First-principles data

| compound | space group | experiment | theory | theoretical bandgap [eV] |
|---|---|---|---|---|
| β-BaZrF6 | - | - | r2SCAN+rVV10 | 7.10 |
| alpha-NbO2 | - | band gap = 0.88 eV | DD-r2SCANH with spin-orbit coupling | 1.42 |
| Sc2OSe2 | C2/m | - | r2SCAN | 1.41 |
| Ti2P | P-62m | - | r2SCAN | 0.00 |
| BaBe3O4 | P-62c | - | HSE06 | 5.88 |
| YInSe3 | R3m | - | r2SCAN+rVV10 | 1.07 |
| MnFeB3 | Cmcm | - | r2SCAN | 0.00 |
| Ni5B2 | C2/c | - | r2SCAN | 0.00 |
| TaWO5 | C2/c | - | r2SCAN+U | 1.71 |
| Cu2CdGeTeS3 | C2 | - | HSE06 | 1.38 |
| ordered CaTe0.5S0.5 | R3m | - | r2SCAN+rVV10 | 2.75 |
| Li8As2Te | R-3m | - | HSE06 | 2.01 |